DFT results

crystal  case  functional  remark  result
In-Zn-O in the amorphous phase (In:Zn at. ratio 1:3)  H atom (neighbours Zn at 1.67 Å (which has 3 O), Zn at 1.68 Å (3 O); nearest O at 2.88 and 3.03 Å) at an O vacancy holding one H (charge +1; as H on metal; the missing O was bonded to 1 In and 3 Zn; nearest metals Zn at 1.9 Å, Zn at 1.9 Å, Zn at 2.5 Å, In at 2.7 Å and In at 3.3 Å)  LAK on r2SCAN geometries  such values missed their lab check, which had only other elements; a learned potential made the glass; the structure isn't a minimum in HSE06  quadrupole coupling C_Q of ²H 0.054 MHz; field-gradient asymmetry η 0.62
Si–C bond cleavage in the SiC or SiCO cluster model Si(OH)₂F-CH₂SiH₃ by F⁻ in aqueous solution  with 3 extra explicit water molecules and 1 M etchant, via an associative route  PBE0-D3(BJ)/SMD//B3LYP-D4  this method missed its lab check  Gibbs energy of the reactant complex relative to the separated reactants (25 °C) 11.3 kJ/mol; Gibbs energy of the first transition state relative to the separated reactants (Si-F forms, 25 °C) 40.0 kJ/mol; Gibbs energy of the intermediate relative to the separated reactants (adduct, 25 °C) 23.1 kJ/mol; Gibbs energy of the second transition state relative to the separated reactants (Si-C breaks and H transfer, 25 °C) 142.0 kJ/mol; Gibbs energy of the product complex relative to the separated reactants (25 °C) -65.9 kJ/mol
In-Ga-O in the amorphous phase (In:Ga at. ratio 1:1)  Ga atom (bonded to 5 O; 3.91 Å from the defect) at an O vacancy holding one H (charge +1; as H on metal; the missing O was bonded to 3 In; nearest metals In at 2.0 Å, In at 2.2 Å, In at 2.5 Å, Ga at 3.4 Å and In at 3.4 Å)  LAK on r2SCAN geometries  such values missed their lab check; a learned potential made the glass  quadrupole coupling C_Q of ⁷¹Ga 21.5 MHz
Si dangling bond back-bonded to two N and one O near the Si₂N₂O/Si(001) interface  3.4 Å into the amorphous Si2N2O from interface 2, total charge 0, reaction: Si-H → bare Si + H on a nearby anion  DFT-r2SCAN  one path at one site in one model; a route with other bond changes is lower; not checked against measurements  forward barrier 2.97 eV; reverse barrier 0.35 eV